{"formula": "carbon dangling bond (three silicon neighbors) with added hydrogen near the interface between SiO2 and the polar faces of 4H-SiC (model 4)", "case": "4H-SiC(000-1) C-face/SiO2, interface no. 2, 0.9 Å on the semiconductor side", "xc": "DFT-r2SCAN", "remark": "one site in one model; this method missed its lab check", "C-H bond length (charge state 0) [Å]": 1.091, "harmonic C-H stretch wavenumber (charge state 0) [cm-1]": 3106, "anharmonic C-H stretch wavenumber (charge state 0) [cm-1]": 2995, "harmonic C-D stretch wavenumber (charge state 0) [cm-1]": 2280, "anharmonic C-D stretch wavenumber (charge state 0) [cm-1]": 2220}